DFT results

When orthorhombic Y2ZrO5 in Cmcm is calculated with DFT-r2SCAN, the ΔH_f is -3.80 eV atom⁻¹. We ran DFT-r2SCAN on ZrAs in Fm-3m (no spin) and found that its ΔH_f is -1.27 eV atom⁻¹. When orthorhombic Pu2Al3Ge3 in Pmmm is calculated with r2SCAN+rVV10, the ΔH_f is -0.44 eV atom⁻¹. We ran DFT-HSE06 on CuAu-ordered Ga2SbAs and found that its ΔH_f is -0.32 eV atom⁻¹.